Calculated properties

1. Y2HgS4 (Fd-3m): HSE06 band gap by HSE06 1.25 eV
2. AuGaTe2 (I-42d): HSE06 band gap by HSE06 0.28 eV
3. Mn2PdF6 (P42/mnm): HSE06 band gap by HSE06 2.94 eV
4. TlMnO3 (P-1): HSE06 band gap by HSE06 0.66 eV
5. EuB2O3F2 (P31m): HSE06 band gap by HSE06 4.91 eV
6. NaCr5Se8 (C2/m): HSE06 band gap by HSE06 0.53 eV
7. PdCrCl6 (C2): HSE06 band gap by HSE06 1.67 eV
8. CsAgMnF7 (P21/m): HSE06 band gap by HSE06 2.97 eV
9. CsCo2ClF5 (Ima2): HSE06 band gap by HSE06 1.13 eV
10. Ba2FeWO6 (P-6m2): HSE06 band gap by HSE06 1.15 eV
11. La4PI5 (C2/m): HSE06 band gap by HSE06 0.00 eV
12. CuFe2O4 (Cm): HSE06 band gap by HSE06 1.22 eV
13. Rb2CuFeCl6 (Fm-3m): HSE06 band gap by HSE06 1.67 eV
14. Ni4MnO5 (R-3m): HSE06 band gap by HSE06 3.77 eV
15. Li2WTcO6 (R3): HSE06 band gap by HSE06 2.44 eV
16. Fe2VO4 (Imma): HSE06 band gap by HSE06 1.46 eV